DFT results

Calculations on an O atom (bonded to 4 Zn; 3.39 Å from the defect) at an O vacancy with one H 4.0 Å away (charge -1; as H on metal; the missing O was bonded to 1 Ga and 2 Zn; the metals nearest to the vacant site are Zn at 1.4 Å, Zn at 1.7 Å, Ga at 2.1 Å, Ga at 3.1 Å and Zn at 3.2 Å) in amorphous Ga-Zn oxide (Ga:Zn = 1:2) with r²SCAN (remark: such values missed their lab check; a learned potential made the glass; metals trap two of the electrons, and in HSE06 such forms are almost never as stable as charge +1) yield a C_Q(¹⁷O) of 2.63 MHz and an asymmetry parameter η of the electric field gradient tensor of 0.78.

Calculations on a Si atom (bonded to 3 C and Cl) of intact adsorbed SiMe3Cl on clean (101)-oriented anatase-type TiO2 surface (coverage 0.86 per nm²) with r2SCAN on r2SCAN+rVV10 geometries (remark: at best metastable, as a reacted form is lower) yield a ground-state Bader charge of Si of 2.79 e, a Si Bader charge (core-hole state, incl. hole charge) of 1.87 e and a gain in QTAIM electron population of the adsorbate due to the core hole (exaggerates the charge transfer) of 0.08.

Calculations on the elementary step HCHO(ad) → CH2(ad) + O(ad) on acac-modified Mo(110) (ligand density 2.3 nm⁻²) (1.75 nm² cell, acac: acetylacetonate) with r2SCAN+rVV10//rev-vdW-DF2 (remark: the same calculation in rev-vdW-DF2 missed its lab check on clean surfaces' barriers; the layer has a lower arrangement that the search missed) yield a transition-state energy relative to the adsorbed reactant of 0.54 eV.

With r2SCAN on HSE06 geometries, we obtain for the W_In–Mg_Zn complex in IGZO in P2/m (Ga and Zn ordered in rows, charge +2, spin 1/2, on the In site with 6 O at a mean 2.19 Å, about C1 symmetry, nucleus: O with 1 W at 2.01 Å, 1 Zn at 2.06 Å and 2 In at 2.22 to 2.24 Å, 2.01 Å from the atom with the most spin, the higher in isotropic coupling's size of 2 such) (remark: sensitive to the k-mesh) a nuclear quadrupole coupling constant of ¹⁷O of -0.79 MHz and an atomic spin population (Voronoi partitioning) of 0.042 electrons.

With HSE06 on r2SCAN geometries, we obtain for an In atom (neighbours O at 2.07, 2.11, 2.13, 2.17, 2.19 and 2.47 Å; nearest metal In at 3.23 Å; 5.08 Å from the defect) at an O vacancy with one H 2.0 Å away (charge 0; as H on metal; the missing O was bonded to 3 In and 1 Zn; the metals nearest to the vacant site are In at 1.9 Å, Ga at 1.9 Å, In at 2.5 Å, In at 3.0 Å and Zn at 3.0 Å) in amorphous In-Ga-Zn oxide (In:Ga:Zn = 4:1:1) (remark: a learned potential made the glass; the structure isn't a minimum in HSE06; it may ionize in a larger cell; this form is never the stable one in HSE06) a local s spin magnetization inside the PAW sphere of 0.001 electrons, a p contribution to the atom's net spin in its projector augmented-wave (PAW) sphere of 0.000 electrons and a d-orbital spin population in the atom's PAW sphere of 0.000 electrons.

Calculations on an adsorbed bismuth cluster of 5 atoms on single-layer MoSe2 (lowest form found, unreacted with the surface) with r2SCAN+rVV10 (remark: this method missed its lab check) yield a binding energy per atom relative to isolated adatoms (positive = bound) of 1.70 eV, an energy required to detach a single atom from the cluster onto the bare surface as an isolated adatom of 1.25 eV, a binding energy per atom relative to free atoms (positive = bound) of 2.03 eV and a fragmentation energy into adsorbed clusters of 3 and 2 atoms of 2.32 eV.

Calculations on the reaction La-O + CH3OH → La-OCH3 + H-O of one molecule with one La-O bond in La2O3 in the amorphous state (at one 2.37 Å bond picked for a low transition state, with the attacked La bonded to 5 O, and the leaving O to 4 La at angles of 103°, 112° and 139° to the bond, in the product) with r2SCAN+rVV10 (remark: a learned potential made the glass; other bonds change too; the molecule falls apart with no barrier; the attacked bond doesn't fully break) yield a net atomic charge on the attacked La (Bader) of 2.06 e, a net Bader charge on the departing O of -1.40 e, a QTAIM charge of the molecule's O atom of -1.25 e and a partial charge (Bader) on the transferred H of 0.61 e.

With PBEsol on HSE06 geometries, we obtain for the O_i–Si_C complex in 4H-silicon carbide (4H polytype, charge +1, spin 1/2, on the quasi-cubic site of C, about C1 symmetry, nucleus: C with 4 Si at 1.87 to 1.89 Å, 5.91 Å from the atom with the most spin) (remark: this charge is never the stable one) an isotropic ¹³C hyperfine coupling constant of 16.9 MHz, a dipolar ¹³C hyperfine coupling constant T (A∥ = a_iso + 2T) of 2.57 MHz and an atomic spin population (Voronoi partitioning) of 0.027 electrons.

Calculations on a single oxygen vacancy near the interface between (100)-oriented orthorhombic HfO2 and the amorphous SiO2 beneath it (4.5 Å into the orthorhombic HfO2 from interface 2, at a site bonded to 3 Hf) with TASK (remark: one site in one model; the same calculation in HSE06 missed its lab check) yield a Hubbard U of the defect level, U_eff, with q = +1 as the middle charge state of 0.60 eV, a Hubbard U of the defect level, U_eff, with q = 0 as the middle charge state of 1.27 eV and a Hubbard U of the defect level, U_eff, with q = -1 as the middle charge state of -0.04 eV.

Calculations on N on O's site next to interstitial Cu in α-Al2O3 in R-3c (charge +3, spin 3/2, about C1 symmetry, nucleus: O with 4 Al at 1.90 to 2.09 Å and 1 Cu at 1.98 Å, 3.9 Å from the atom with the most spin) with DD-PBE0 on HSE06 geometries yield an isotropic hyperfine parameter a for ¹⁷O of -8.24 MHz, an anisotropic ¹⁷O hyperfine coupling constant b (A∥ = a + 2b) of -5.32 MHz, a nuclear quadrupole coupling constant of ¹⁷O of 2.36 MHz and an atomic spin population (Voronoi partitioning) of 0.076 electrons.

Calculations on Al(CH3CH(CH2)CH3)3 adsorbed on Al-terminated θ-CuAl2(001) precovered with 1.6 hfac per nm² (1.83 nm² cell, hfac: hexafluoroacetylacetonate) with optB88-vdW//rev-vdW-DF2 (remark: the same calculation in rev-vdW-DF2 missed its lab check on clean surfaces; the surface itself rearranges; it may split as it lands) yield an adsorption energy ΔE_ads (exothermic negative) of -1.26 eV.

With RPBE+D4, we obtain for diffusion of the interstitial C along the coincidence interface of Al3Sc(111) with two sheets of graphene (matched at 3:16 surface cells, rotated by 30°, graphene strained by 1.8% and 1.8%) (remark: the same calculation in r2SCAN missed its lab check; an idealized interface) a diffusion barrier along [10-1] of 1.42 eV, a diffusion barrier along [-12-1] of 1.42 eV, a migration barrier along the easiest direction, referenced to bulk of -0.45 eV and a migration barrier in the easiest direction minus the bulk's, plus the segregation energy of -1.04 eV.

Calculations on polar orthorhombic (Pca21) Hf0.75Zr0.25O2 with Gd on 6.25% of the cation sites and compensating vacancies on 1.56% of the O sites (stress-free, one quasi-random Hf23Zr7Gd2O63 cell) with r2SCAN+rVV10 yield a Born effective charge Z* of Gd (average) of 4.03 e, a Born effective charge Z* of Hf (average) of 5.19 e, a Born effective charge Z* of Zr (average) of 5.29 e and a Born effective charge Z* of O (average) of -2.61 e.

Calculations on boron arsenide in F-43m (under a constant hydrostatic pressure of 8 GPa, in shear on (111) along [11-2], other stresses relaxed, stress and strain counted from the hydrostatic state) with RPBE yield a true shear stress at a shear strain of 21% of 15.9 GPa, a true shear stress at a shear strain of 24.5% of 16.9 GPa, a true shear stress at a shear strain of 28% of 17.5 GPa, a true shear stress at a shear strain of 31.5% of 17.9 GPa, a true shear stress at a shear strain of 35% of 18.3 GPa and a true shear stress at a shear strain of 38.5% of 18.5 GPa.

Calculations on an O atom (neighbours Ga at 1.93 Å (which has 5 O), Zn at 1.98 Å (4 O), In at 2.25 Å (5 O), In at 2.37 Å (5 O); 2.55 Å from the defect) at an O vacancy (charge 0; the missing O was bonded to 1 In, 1 Ga and 1 Zn; nearest metals Ga at 1.4 Å, In at 1.8 Å, Zn at 2.0 Å, In at 3.6 Å and In at 3.8 Å) in amorphous oxide with a metal composition of In:Ga:Zn = 2:1:1 (1 eV broadening, energy scale calibrated to ZnO's measured peak) with LAK with a full core hole on r2SCAN geometries (remark: such values missed their lab check; a learned potential made the glass) yield an onset energy of the oxygen K-edge NEXAFS spectrum at the 0.25 Mb level of 531.48 eV, an O K-edge XAS centroid (528–548 eV) of 538.53 eV, an O K-edge XAS peak position (1st of 4 peaks) of 533.5 eV, a position of the 2nd of 4 oxygen K-edge absorption peaks of 536.7 eV, a hν at O K-edge XAS peak 3 of 4 of 540.5 eV and an energy position of peak 4 of 4 in the O K-edge X-ray absorption near-edge structure of 543.5 eV.

With r2SCAN+rVV10, we obtain for scandium-doped wurtzite Zn0.67Mg0.33O (4.17% of the cation sites) with 2.08% compensating cation vacancies (stress-free, one quasi-random Zn29Mg16Sc2O48 cell, uniform polarization reversal through the layered hexagonal structure) (remark: this method missed its lab check; real films switch at far lower fields) a theoretical intrinsic coercivity from the steepest slope of the polarization-reversal path, forward of 7.3 MV/cm and an intrinsic Ec from the steepest slope of the path (backward) of 5.7 MV/cm.

Calculations on a C atom (bonded to 3 H and C; 3.8 Å above the adsorbate-free surface's top heavy atom) of intact adsorbed AlEt3 on bare Co(0001) (coverage 1.19 per nm²) with RPBE ΔSCF on r2SCAN+rVV10 geometries (remark: not checked against measurements; partly dissociated, with a bond stretched by over 18%; at best metastable, as a reacted form is lower; the hole is probably overscreened in this small cell) yield a core-level C 1s binding-energy shift (relative to C bonded to 3 H and C in gaseous AlEt3, after adding the adsorbate-free surface's work function) of -1.03 eV.

Calculations on a surface Ga atom (bonded to 3 As, and to O of the adsorbate; 0.4 Å below the adsorbate-free surface's top heavy atom; one of 2 alike) beside intact adsorbed O3 on clean GaAs(110) (coverage 0.74 per nm²) with PBEsol ΔSCF on r2SCAN+rVV10 geometries (remark: its lab check passed, but had no case like this; at best metastable, as a reacted form is lower; a bond of the surface opens) yield a Ga 2p3/2 core-level shift with respect to the substrate line of 0.26 eV.

With PBEsol ΔSCF on r2SCAN geometries, we obtain for the Si_Al–S_N complex in w-aluminum nitride (charge 0, atom: Al with 3 N at 1.85 to 1.86 Å and 1 S at 2.24 Å, 2.2 Å from the defect) (remark: such values missed their lab check, which had only other elements) an Al 2p XPS chemical shift relative to the defect-free host of 0.17 eV.

Calculations on the aqueous conversion of [La(C3H2O4)2(H2O)7]⁻ (tricapped trigonal prismatic, singlet, ligand bound by 2 carboxyl O) to [La(C3H2O4)2(H2O)6]⁻ (tricapped trigonal prismatic, singlet, ligand bound by 3 carboxyl O) (balanced by liquid water; ligand, in any protonation state: malonate) with ωB97M-V/SMD//B3LYP-D4 with no outer waters (remark: not checked against measurements) yield a standard Gibbs energy change (ΔG°, 25 °C) of -5.0 kJ mol⁻¹.

Calculations on the reaction Ga-O + H2S → Ga-SH + H-O of one molecule with one Ga-O bond in amorphous Ga2O3 (at one 1.79 Å bond picked for a low transition state and for a low product, with the attacked Ga bonded to 4 O, and the leaving O to 2 Ga at an angle of 103° to the bond) with r2SCAN+rVV10 (remark: this method missed its lab check on reaction energies; a learned potential made the glass; other bonds change too; the search is unsure in glasses with a metal; the molecule falls apart with next to no barrier; the attacked bond doesn't fully break) yield a ΔG_rxn (25 °C, each gas at 1 bar) of -0.48 eV, a ΔG_rxn (400 °C, each gas at 1 bar) of 0.13 eV and a ΔG_rxn (900 °C, each gas at 1 bar) of 0.91 eV.

With rev-vdW-DF2, we obtain for the reaction CH3C(CH)NH2* → CH3C(C)NH2* + H* on Pt(111) (remark: this method missed its lab check) a transition-state energy relative to the adsorbed reactant of 0.49 eV.

Calculations on an In atom (bonded to 5 O; 3.99 Å from the defect) at an O vacancy holding one H (charge +1; as H on metal; the missing O was bonded to 1 Ga and 3 Zn; nearest metals Zn at 1.6 Å, Ga at 2.3 Å, Zn at 2.5 Å, Ga at 3.0 Å and Zn at 3.2 Å) in amorphous In-Ga-Zn oxide (In:Ga:Zn = 1:3:6) with LAK on r2SCAN geometries (remark: such values missed their lab check, which had only other elements; a learned potential made the glass) yield an indium-115 quadrupolar coupling C_Q of 294 MHz.

Calculations on the band of the symmetric Si-C stretch of CH3 bonded to Si (mixed with the symmetric Si-O stretch of O bonded to two Si; one mode per cell) at the reacting site before the step O-SiMe3* + MgCp2 → O-Mg(C5H5)* + Si(C5H5)Me3 (earlier: SiMe3(NMe2) binds at O-H and loses NMe2 as HNMe2) on α-cristobalite SiO2(101) with 4.9 single silanols per nm² (1.6 nm² cell) with PBEsol yield an average length of the stretching bonds of 1.864 Å.